Calculated properties

According to r²SCAN+rVV10, Ir(111) slab, initially bare, with Br surface coverage of 11.8 atoms per square nanometre (0.76 nm² cell) (remark: a rebuilt layer, which a real surface needn't reach; this method missed its lab check on level shifts) has a WF of 6.39 eV and a work function change relative to the unmodified surface of 0.74 eV. At the LC-ωPBE-D3(BJ)/SMD//B3LYP-D4 with no outer waters and a literature proton hydration energy level, the aqueous equilibrium [Ru(OH)2(H2O)4]⁺ ⇌ [Ru(OH)3(H2O)3] + H⁺ (remark: the same calculation in ωB97M-V/SMD missed its lab check; the method's mean absolute error on like measurements is 4.1 log units) shows a pK_a at 25 °C of 9.0. According to LAK on r²SCAN geometries, a Zn atom (bonded to 4 O; 2.47 Å from the defect) at interstitial H (charge -1; as a hydroxyl; nearest metals Ga at 2.4 Å, Zn at 2.5 Å, Ga at 2.5 Å, Zn at 2.7 Å and Zn at 2.8 Å) in amorphous InGaZnO4 cooled from the melt at 3 K/ps (remark: such values missed their lab check; a learned potential made the glass; it may ionize in a larger cell; metals trap two of the electrons, and in HSE06 such forms are almost never as stable as charge +1; includes a lasting rearrangement of the glass) has an electric quadrupole interaction constant C_Q(⁶⁷Zn) of 25.1 MHz. According to rev-vdW-DF2//r²SCAN+rVV10, the reaction [C5H9O2]* + Ru(EtCp)2 → EtCp* + [C5H9O2]Ru(EtCp) (Ru(EtCp)2 = bis(ethylcyclopentadienyl)ruthenium) at a full inhibitor layer of pivalic acid (bound by tBuCOOH + NH2* → C5H9O2* + NH3; 3.4 per nm²), less one molecule per cell, on amorphous Si3N4 with 4.3 NH2 and 4.3 NH per 100 Å² of surface (1.16 nm² cell) (remark: not checked against measurements; from a constrained structure, not a true saddle; its edge-sharing tetrahedra may be unusually reactive; one patch of a glass that a learned potential made; the slab has a lower form) has a transition-state energy relative to the separated reactants of 5.58 eV and an activation barrier from the adsorbed state of 6.32 eV. According to LDA, perovskite-phase NaNbO3 (stress-free, space group R3c, pseudocubic axes a ≤ b ≤ c) (remark: the same calculation in PBEsol on the r2SCAN+rVV10 structure missed its lab check; functionals give different space groups) has an optical dielectric constant ε_opt (E ∥ a) of 5.50, a clamped-ion permittivity along the b axis of 5.52 and an ε∞ along c of 5.52. At the r²SCAN+rVV10//rev-vdW-DF2 level, the reaction Ni(dmap)2(g) + 2 SiH4(g) → NiSi2(s) + CH3N(CH3)CH2C(CH3)O(g) + CH3CHCH2(g) + CH3NCH2(g) + 4 H2(g) + H2O(g) (dmap: 1-dimethylamino-2-propoxide) (remark: this method missed its lab check, putting depositions too far uphill) shows a ΔE_elec of reaction of 0.51 eV, a ΔG_rxn (200 °C, each gas at 1 bar) of -3.68 eV, a ΔG_rxn (300 °C, each gas at 1 bar) of -4.47 eV and a ΔG_rxn (400 °C, each gas at 1 bar) of -5.26 eV. According to HSE06 on r²SCAN geometries, an Cs atom inserted into amorphous InGaZnO4 (charge +1, mean over cells) (remark: not checked against measurements; a learned potential made the glass; a lower path may be missing) has a barrier to diffuse 10 Å from its lowest-energy site of 3.81 eV. At the DD-r²SCAN level, the complex formed by Cl in an interstitial position and a substitutional S dopant in diamond cubic elemental silicon [Fd-3m, cubic] (net spin 0 μB at charge +1 and 1 μB at charge 0) (remark: it has rearranged away from the named sites; such values missed their lab check) shows a relaxation energy in charge state +1, from the equilibrium geometry of charge state 0 of 0.43 eV. According to r²SCAN+rVV10, the reaction C5HF6O2* + H2O → Hhfac + OH* at a full inhibitor layer of hexafluoroacetylacetone (enol) (bound by Hhfac → C5HO2F6* + ½ H2; 2.7 per nm²) on bare Cu(111) surface (1.48 nm² cell) (remark: this method missed its lab check on layers' densities and losses; includes a rearrangement of the surface) has an activation barrier from the adsorbed state of 0.74 eV. At the ωB97M-V/SMD//B3LYP-D4 with 12 explicit outer waters level, [Cu(C2H3N3)(H2O)5]²⁺ in aqueous solution (octahedral, doublet, ligand bound by 1 ring N, protonated at ring N; ligand, in any protonation state: 1,2,3-triazole) shows a total charge on the outer waters from IAO population analysis of 0.47 e. According to HSE06, the complex formed by a Si monovacancy and a Ge monovacancy in zincblende Si0.5Ge0.5 [F-43m, cubic] (an ordered alloy, in its lowest form at each charge) (remark: the spin is unsure; not checked against measurements) has a defect relaxation volume in charge state -3 at EF = E_VBM of -35.1 Å^3, a V_rel (q = -3, EF = CBM) of -26.7 Å^3, a minimum dE_f/dε over defect orientations for biaxial tensile strain in the (001) plane, q = -3, EF at the VBM of 205 meV/%, a maximum dE_f/dε over defect orientations for biaxial tensile strain in the (001) plane, q = -3, EF at the VBM of 259 meV/%, a strain sensitivity of the defect formation energy under [110] uniaxial tensile stress, signed minimum over orientations (q = -3, Fermi level at VBM) of 72 meV/% and a maximum strain derivative of the defect formation energy over orientations, uniaxial tension along [110], charge state -3, Fermi level at the VBM of 177 meV/%. According to RPBE//rev-vdW-DF2, Al(CH3CH(CH2)CH3)Cl2 adsorbed on Al/Co-terminated CoAl(110) (remark: the same calculation in rev-vdW-DF2 missed its lab check; some starts fell apart, so it may be short-lived) has an adsorption energy E_ads (negative = bound) of -0.50 eV and a ΔEf [Al(s), CH4(g), HCl(g), H2(g) reference] of 0.56 eV. According to ωB97M-V/C-PCM//B3LYP-D4, the aqueous oxidation of the Si-Ge bond of Si(GeH3)(OH)2-GeH3 (a cluster model of SiGe) by H2O2 (3 further explicit waters, etchant at 1 mol/L, multistep oxidation) (remark: this method missed its lab check; ωB97M-V's barriers for Ge and SiGe are far above those from measured etch rates) has a Gibbs free energy barrier at 25 °C (largest rise from the reactants or any preceding minimum) of 99.9 kJ mol⁻¹ and a log10 of the per-bond transition state theory rate in s⁻¹ at 25 °C in 1 M etchant of -4.7. At the r²SCAN + Boltzmann transport with a constant mean free path level, Heusler LuNi2Sn [Fm-3m] (r2SCAN structure) (remark: not checked against measurements) shows an orbital MR (B ⊥ I, Bλ = 100 T nm, three-axis average) of 1.6 %, an orbital MR (B ⊥ I, Bλ = 1000 T nm, three-axis average) of 38 %, a longitudinal Lorentz-force magnetoresistance Δρ/ρ0 (three-axis mean, B × mean free path = 100 T nm) of 0.92 % and a longitudinal Lorentz-force magnetoresistance Δρ/ρ0 (three-axis mean, B × mean free path = 1000 T nm) of 17 %. According to optB88-vdW//rev-vdW-DF2, the reaction Co(Me-amd)* → Co(CH3NC(CH3)NCH2)* + H* on Co(0001) (Me-amd: N,N'-dimethylacetamidinate) (remark: this method puts whole depositions too far uphill) has a ΔE_rxn (species adsorbed separately) of -0.21 eV. At the r2SCAN level, Cu solute in cubic zirconium(IV) carbide [Fm-3m, cubic] (rich limits set by the pure elements or spontaneous vacancies, ignoring other compounds) (remark: this method missed its lab check; this route is in doubt) shows an equilibrium activation energy for diffusion by the Zr vacancy mechanism, relative to its most stable site (Zr-rich limit) of 12.45 eV and an activation energy for Zr-vacancy-mediated diffusion at equilibrium under C-rich conditions, referenced to the most stable site of 9.02 eV. At the r²SCAN+rVV10 level, Ce-doped polar orthorhombic ZrO2 (Pca2₁) with Ce on 12.5% of cation sites (stress-free, one quasi-random Zr28Ce4O64 cell, uniform polarization reversal through the tetragonal structure) shows a mean distance moved by the anions relative to the cations of 0.532 Å and an average effective charge carried by an anion during switching of -1.95 e. At the r²SCAN+rVV10//rev-vdW-DF2 level, CH3CH* + O* -> CH2CH* + OH* on Mo (321) (remark: the same calculation in rev-vdW-DF2 missed its lab check) shows an activation energy relative to the separately adsorbed reactants of 1.16 eV. At the PBE0-D3(BJ)//ωB97X-D3(BJ) level, the gas-phase dissociative electron attachment e⁻ + SiH2I2 → SiHI2 + H⁻ (remark: not checked against measurements) shows a 0 K thermochemical limit for the reaction of 2.89 eV. According to RPBE + dilute-defect thermodynamics, a Pd monovacancy in hexagonal dipalladium silicide [P-62m, hexagonal] (the 3g Pd site) (remark: not checked against measurements; the crystal distorts easily, so it may depend on the cell) has a low-temperature effective formation energy at exact stoichiometry of 0.88 eV. At the B2GP-PLYP-D3(BJ)//ωB97X-D3(BJ) level, the ionizing electron–Ni(CO)3(PF3) collision in the gas phase that yields the Ni(CO)3 cation, a neutral PF3 fragment and 2 free electrons (remark: not checked against measurements; the double hybrid and the other functionals disagree) shows a 0 K thermochemical limit for the reaction of 11.17 eV. At the PBE0-D3(BJ)/SMD//B3LYP-D4 with no outer waters level, the aqueous conversion of [CeF4(H2O)2]⁻ (distorted octahedral, doublet) to [CeF4(H2O)3]⁻ (capped trigonal prismatic, doublet) (balanced by liquid water) (remark: not checked against measurements) shows a standard Gibbs free energy change at 25 °C of 13.3 kJ mol⁻¹. At the PBEsol level, Sc-substituted polar orthorhombic Hf0.5Zr0.5O2 with Sc on 6.25% of cation sites and 1.56% of the O sites vacant to compensate it (clamped to the polar phase's (111) plane at -3% biaxial strain, in its own lowest orientation, one quasi-random Hf15Zr15Sc2O63 cell) (remark: not checked against measurements) shows a smallest pseudocubic lattice constant of 4.991 Å, an intermediate pseudocubic lattice parameter of 5.024 Å and a pseudocubic long-axis length of 5.162 Å. According to PBEsol, the Mn_Al substitutional defect at the coincidence interface between Al3Sc(111) and O-terminated SiO2(0001) (α-quartz) (one solute atom per 0.87 nm², matched at 3:4 surface cells, rotated by 30°, SiO2 strained by 1.7% and 1.7%) (remark: not checked against measurements; an idealized interface, with no sites tried inside the SiO2; the partner has distorted; a lower structure may exist) has a solute segregation energy to the energetically preferred site from a substitutional site in bulk Al3Sc (negative if bound) of -0.17 eV. According to r²SCAN ΔSCF, a Zn atom (neighbours O at 1.82, 1.85 and 1.91 Å; nearest metal Zn at 2.94 Å; 3.29 Å from the defect) at an O vacancy (charge +2; the missing O was bonded to 3 In and 1 Zn; nearest metals Zn at 2.1 Å, In at 2.4 Å, In at 2.6 Å, In at 2.7 Å and Zn at 2.8 Å) in amorphous In-Zn oxide (In:Zn = 1:1) (remark: not checked against measurements; a learned potential made the glass; without the cell's charged background, about 0.2 eV higher per unit of positive charge) has a zinc 2p core-level binding energy minus its mean value in the film without defects of 0.44 eV. According to ωB97X-D3(BJ), the transition state of the gas-phase reaction HfCp2Cl2 + SiF(OH)(OSiH3)2 → Hf(OSiF(OSiH3)2)Cp2Cl + HCl (singlet path; second reactant: a molecular model of a silanol beside a fluoride; surface modeled: silica) has a d(Hf–Cl) of the breaking bond of 3.30 Å, a Mayer bond index of the breaking Hf···Cl bond of 0.39, a d(H–O) of the breaking bond of 1.11 Å, a Mayer bond index of the breaking H···O bond of 0.52, a forming Hf–O bond length of 2.16 Å and a Mayer bond order of the developing hafnium–oxygen bond of 0.51. At the B2GP-PLYP-D3(BJ)//ωB97X-D3(BJ) level, the dissociative attachment process e + Ir(O)H → O + IrH⁻ in the gas phase (remark: not checked against measurements; spin-contaminated) shows a 0 K thermochemical limit for the reaction of 3.67 eV. According to HSE06 on r²SCAN geometries, a Zn atom (bonded to 4 O; 3.56 Å from the defect) at interstitial H (charge +1; as a hydroxyl; nearest metals Ga at 2.3 Å, Zn at 2.4 Å, Ga at 2.5 Å, Ga at 2.9 Å and In at 3.3 Å) in a-InGaZnO (In:Ga:Zn = 2:1:2) (remark: such values missed their lab check; a learned potential made the glass; includes a lasting rearrangement of the glass) has an electric quadrupole interaction constant C_Q(⁶⁷Zn) of 25.7 MHz. According to HISS, the N_O defect in a-Ga-Zn-O (Ga/Zn = 1/5) (mean over sites) (remark: a learned potential made the glass; not checked against measurements, and a related check on crystals missed; a single hole may be bound too weakly) has a (1+/0) level's depth below the conduction band minimum of 1.80 eV, a (0/1-) level's depth below the conduction band minimum of 1.18 eV, a (1+/0) level relative to the valence band maximum of 1.62 eV and a (0/1-) level relative to the valence band maximum of 2.24 eV. According to r2SCAN, vacant O site near the junction of Si4O5N2 with the (001) surface of Si (0.3 Å into the amorphous Si4O5N2 from interface 1, total charge 0, reaction: Si-Si + HF → Si-F + H-Si) (remark: one path at one site in one model; not checked against measurements) has a reverse barrier of 2.69 eV. According to rev-vdW-DF2, cyclo[CH(SiCl)CHCHCHCH] adsorbed on the Si-terminated (112) surface of tetragonal MoSi2 (remark: this method missed its lab check; the surface itself rearranges) has an E_f (vs. HCl(g), SiH4(g), CH4(g), H2(g)) of 3.44 eV. At the LDA level, rutile-phase TiO2 ((101) film at -0.5% biaxial strain, space group P21/c, the ideal rutile cell's axes) (remark: the same calculation in PBEsol on the r2SCAN+rVV10 structure missed its lab check) shows an optical dielectric constant ε_opt (E ∥ a) of 7.48, a clamped-ion permittivity along the b axis of 7.46 and an ε∞ along c of 8.84.